DFT-r2SCAN gives SrRh2Si9 (strontium rhodium silicide) (C2/c) a calculated smallest direct gap of 0.31 eV.
r2SCAN+rVV10 predicts that Na2TiTeO6 (R3) has a magnetic moment of 0.00 μB per atom.
DFT-r2SCAN predicts that Mg2Ta3WN6 (magnesium tantalum tungsten nitride) (P63/mcm) has a magnetic moment of 0.08 μB per atom.
DFT-HSE06 predicts that GeIrTe (Pbca) has a calculated smallest direct gap of 1.13 eV and a calculated E_g^SOC of 0.96 eV.
DFT-HSE06 gives LiTaO2 (lithium tantalum oxide) (P63/mmc) a calculated band gap of 2.72 eV.
r2SCAN+U+rVV10 gives K2CuF4 (potassium tetrafluorocuprate(II)) (Cmce) a mass per unit volume of 3.41 g/cc and a signed distance to the hull of all other phases (positive above) of -5 meV per atom. In experiments on K2CuF4 (phase not stated), the density is 3.29 g/cm³.
r2SCAN+rVV10 predicts that a (110)-oriented surface of Pd2Se (palladium selenide) (Pnma) has an E_vac − E_F of 5.17 eV.
r2SCAN+rVV10 predicts that Ga4SnSb2Se (I-42m) has a lowest antisite pair formation energy of 0.24 eV.
DFT-HSE06 gives V2P3O10 (P21/m) a calculated band gap of 1.72 eV.
DD-r2SCANH with spin-orbit coupling predicts that CdSiN2 (Pmc21) has a calculated band gap of 2.87 eV.
DFT-r2SCAN predicts that a (012)-oriented surface of CaP2O6 (calcium metaphosphate) (P21/c) (remark: perhaps lowered by a distortion) has a specific surface energy of 0.58 J/m2.
DFT-r2SCAN predicts that Heusler Ru2TiSn has a mass per unit volume of 10.01 g/cc, a signed distance to the hull of all other phases (positive above) of -135 meV per atom and an E_coh of 5.76 eV/atom.
DFT-r2SCAN predicts that a (1-12)-oriented surface of Zr6RuO (zirconium ruthenium oxide) (P-1) has a specific surface energy of 1.73 J/m2.
DFT-r2SCAN gives YCoGa (Pnma) a B_0 of 80 GPa.
DFT-r2SCAN gives a (100)-oriented surface of Al3GeCN3 (Pm) a specific surface energy of 2.86 J/m2.
DFT-r2SCAN gives a (11-21)-oriented surface of langasite-type La3Ga5ZrO14 a specific surface energy of 1.07 J/m2.
DFT-r2SCAN predicts that a (0001)-oriented surface of intermetallic Li7In2 (P-3m1) has an E_vac − E_F of 2.94 eV.
r2SCAN+rVV10 gives MoMn2P12 (molybdenum manganese phosphide) (C2/c) a shear modulus μ of 133 GPa and an E of 310 GPa.
RPBE gives a (102)-oriented surface of MgZn3Te4 (magnesium zinc telluride) (I-42m) (remark: relaxed again to a volume 9% larger than its try's) an E_ad of O using RPBE of 1.26 eV, an E_ad of S using RPBE of 0.36 eV and a RPBE adsorption energy of O relative to that of S of 0.896 eV.
DFT-r2SCAN gives CaAs2O6 (P-31m) a mass per unit volume of 4.58 g/cc, a signed distance to the hull of all other phases (positive above) of -79 meV per atom and an E_coh of 4.67 eV/atom.
DFT-r2SCAN predicts that the (102) surface of La2Ni4CuGe3 (P-4m2) (no spin) has a specific surface energy of 1.35 J/m2.
DFT-PBEsol predicts that the (113) surface of Fe5Pd7 (P4/mmm) has an E_vac − E_F of 4.95 eV.
r2SCAN+U gives NaCo3O6 (sodium cobalt oxide) (C2) a maximum local magnetic moment of 1.04 Bohr magnetons and a magnetic polarization J of 0.00 T.
DFT-r2SCAN predicts that PrAsO3 (P21/m) has a formation energy of -2.59 eV/atom.
DFT-r2SCAN gives Sr2CuAl7 (P-4m2) a √⟨v_F²⟩ of 7.44 10⁵ m/s, a plasma frequency along the a axis of 4.88 eV, an ω_p (E ∥ b) of 4.88 eV and a ħω_p,c of 1.93 eV.
DFT-r2SCAN predicts that CaGa10O16 (calcium gallium oxide) (R3m) has a mass per unit volume of 5.65 g/cc, a signed distance to the hull of all other phases (positive above) of 49 meV per atom and an E_coh of 4.91 eV/atom.
DFT-PBEsol gives intermetallic Ti8W2Ir (C2/m) a weighted surface energy γ̄ (Wulff shape) of 2.31 J/m2, an area fraction of the dominant facet family in the Wulff shape of 17.5 %, an equilibrium morphology flatness of 1.01, an elongation of the Wulff shape of 1.01, a sphericity of the Wulff shape of 0.96 and a formation energy of a 5 nm nanoparticle of 0.071 eV/atom.
r2SCAN+D4 predicts that HgAs2 (mercury arsenide) (P-3m1) has an elongation of the Wulff shape of 1, an equilibrium morphology flatness of 2.38, an area fraction of the dominant facet family in the Wulff shape of 48 %, a weighted surface energy γ̄ (Wulff shape) of 0.28 J/m2 and a formation energy of a 5 nm nanoparticle of 0.094 eV/atom.
r2SCAN+rVV10 gives Sr5Bi3O (strontium bismuth oxide) (I4/mcm) a formation energy of -1.56 eV/atom.
r2SCAN+rVV10 gives a (010)-oriented surface of HgZn2S3 (mercury zinc sulfide) (Fdd2) a specific surface energy of 0.52 J/m2.
r2SCANh predicts that Bi23Ge2SbO40 (P1) has an atomic volume of 15.9 Å³/atom.
r2SCAN+D4 predicts that SiAs (silicon arsenide) (P-3m1) has a B_0 of 35 GPa.